## the aqueous half-reaction [TiOCl4]²⁻ + H2O + H⁺ + e⁻ ⇌ [TiCl4(OH)(H2O)]²⁻
LC-ωPBE-D3(BJ)/SMD//B3LYP-D4 with no outer waters results
remark: the same calculation in ωB97M-V/SMD missed its lab check; the method's mean absolute error on like measurements is 0.44 V
standard reduction potential vs SHE: 0.00 V

## 2+/1+ couple [Cu(CH5N)(H2O)5]²⁺/[Cu(CH5N)(H2O)3]⁺ in water, with 2 H2O released, ligand, in any protonation state: methylamine
r2SCAN-D4/SMD//B3LYP-D4 with no outer waters and a literature proton hydration energy results
remark: the same calculation in ωB97M-V/SMD missed its lab check; the method's mean absolute error on like measurements is 0.26 V
standard reduction potential vs SHE: 0.26 V